Cs2LiSbBr6 [No. 38] was studied in GGA-PBE, where its E_f equals -1.37 eV per atom.

beta-Ge3N4 [P63/m] was studied in GGA-PBE, where its E_f equals 0.02 eV per atom. Measurements on Ge3N4 (phase not stated) find a formation enthalpy of -61.9 kJ/mol, or -0.0917 eV/atom (298 K).